formula, symmetry, theory, reflectivity at 450 nm [%], reflectivity at 550 nm [%], reflectivity at 633 nm [%], reflectivity at 650 nm [%]
BaRhBiAs, P4/nmm, r2SCAN+rVV10, 39, 43, 55, 56
HfTa5C6, C2/m, r²SCAN, 27, 49, 66, 67
orthorhombic LaSe3, #63, r2SCAN+rVV10, 37, 64, 68, 68
monoclinic Sc6GeSe3S2, #12, r²SCAN, 30, 30, 25, 25
tetragonal AlZn4Pt3Sr2, #115, r²SCAN, 53, 61, 66, 66
HfTaIr2, P4/mmm, r²SCAN, 55, 47, 43, 43
tetragonal Al2Ca6N, #139, r²SCAN, 42, 48, 50, 49
cubic Bi6Rh7La4, #229, r²SCAN, 45, 43, 47, 48
NdHg2, P6/mmm, r²SCAN, 48, 53, 59, 59
hexagonal ordered Hf0.5Ti0.5As, #186, r²SCAN, 39, 45, 50, 50
Sc4Pd2Zn, R-3m, r²SCAN, 33, 41, 48, 51
tetragonal AuRhY2, #123, r²SCAN, 33, 41, 48, 53
orthorhombic Ga5Ca3, #63, r²SCAN, 61, 55, 56, 56
Ni7Sn2GeAs2, I4/mmm, r²SCAN, 55, 65, 65, 65
LaPtZn, Pnma, r²SCAN, 41, 50, 52, 53
rhombohedral CuPd8Y3, #160, r²SCAN, 56, 57, 55, 54
monoclinic Zn2Pd4Zr3, #12, r²SCAN, 41, 47, 53, 53
tetragonal Cu5Rh4, #139, r²SCAN, 64, 70, 71, 71
hexagonal PtLaP, #187, r²SCAN, 42, 39, 43, 45
LaIn2Al, P4/mmm, r²SCAN, 72, 74, 74, 73
orthorhombic SnPd2Mg3, #65, r²SCAN, 58, 62, 58, 58
tetragonal Ni2EuB2C, #139, r²SCAN, 53, 49, 50, 51
monoclinic Sc5LaSb6, #12, r2SCAN+rVV10, 43, 43, 44, 44
trigonal ZnRh3Hf2, #164, r²SCAN, 39, 38, 45, 47
cubic IrRuFeTi, #216, r²SCAN, 62, 55, 56, 58
monoclinic InPd2Si, #14, r²SCAN, 52, 54, 58, 59
orthorhombic In3Cu2NiZr2Hf, #38, r²SCAN, 46, 52, 52, 52
monoclinic ScY5P6, #12, r²SCAN, 36, 36, 37, 38
orthorhombic AuY2B2, #65, r²SCAN, 38, 38, 48, 51
BaLa5Ag6, Cmmm, r²SCAN, 43, 57, 48, 48
tetragonal InZr2Sb2, #127, r²SCAN, 48, 46, 50, 50
Pd5PtAu6, Immm, r²SCAN, 51, 58, 62, 63